{"compound": "HfTaTiRuO8", "space_group": "P-1", "method": "SevenNet-0 (machine-learned potential)", "remark": "doubtful: the cell and its end members may not have kept one structure", "energy of mixing from HfTaTi2O8 and HfTaRu2O8 in the C2/m structure [meV/atom]": -20.70}